Simulation summary

An O atom (bonded to 3 Ga; 3.20 Å from the defect) at an O vacancy holding two H (charge +2; as one H on metal and a hydroxyl; the missing O was bonded to 1 In and 2 Ga; nearest metals Ga at 2.0 Å, In at 2.0 Å, Ga at 2.5 Å, Zn at 3.5 Å and Ga at 3.5 Å) in amorphous oxide with a metal composition of In:Ga:Zn = 2:3:1 was studied in r2SCAN (remark: not checked against measurements; a learned potential made the glass; without the cell's charged background, about 0.2 eV higher per unit of positive charge; with the core hole its sign may differ), where its initial-state contribution to the O 1s binding energy shift from the average over O atoms in the defect-free film equals -0.08 eV and its initial-state oxygen 1s core-electron binding energy minus that of the same atom without the defect equals 0.47 eV. Within r2SCAN, an O atom (bonded to 2 In and 1 Ga; 2.78 Å from the defect) at interstitial H (charge -1; as H on metal; nearest metals Ga at 1.6 Å, Ga at 2.4 Å, Zn at 2.5 Å, Zn at 3.0 Å and In at 3.5 Å) in amorphous In-Ga-Zn oxide (In:Ga:Zn = 2:2:1) (remark: not checked against measurements; a learned potential made the glass; usually not the lowest form at this charge; includes a lasting rearrangement of the glass; without the cell's charged background, about 0.2 eV higher per unit of positive charge; with the core hole its sign may differ) is found to have an initial-state contribution to the O 1s binding energy shift from the average over O atoms in the defect-free film of -0.07 eV and an initial-state oxygen 1s core-electron binding energy minus that of the same atom without the defect of 0.15 eV. An O atom (bonded to 2 Ga and 1 Zn; 2.70 Å from the defect) at an O vacancy holding one H (charge +1; as H on metal; the missing O was bonded to 2 In, 1 Ga and 1 Zn; nearest metals In at 2.0 Å, Zn at 2.2 Å, In at 2.8 Å, Ga at 3.3 Å and Ga at 3.5 Å) in InGaZnO4 quenched into the amorphous state at 270 K ps⁻¹ was studied in r2SCAN (remark: not checked against measurements; a learned potential made the glass; includes a lasting rearrangement of the glass; without the cell's charged background, about 0.2 eV higher per unit of positive charge; with the core hole its sign may differ), where its initial-state contribution to the O 1s binding energy shift from the average over O atoms in the defect-free film equals 0.10 eV and its initial-state oxygen 1s core-electron binding energy minus that of the same atom without the defect equals -0.16 eV. An O atom (bonded to 4 In; 3.78 Å from the defect) at interstitial H (charge +1; as a hydroxyl; nearest metals In at 2.7 Å, In at 2.7 Å, In at 2.8 Å, In at 3.0 Å and In at 3.1 Å) in amorphous oxide with a metal composition of In:Ga:Zn = 4:1:1 was studied in r2SCAN (remark: not checked against measurements; a learned potential made the glass; the structure isn't a minimum in HSE06; includes a lasting rearrangement of the glass; without the cell's charged background, about 0.2 eV higher per unit of positive charge; with the core hole its sign may differ), where its initial-state contribution to the O 1s binding energy shift from the average over O atoms in the defect-free film equals 0.50 eV and its initial-state oxygen 1s core-electron binding energy minus that of the same atom without the defect equals -0.22 eV.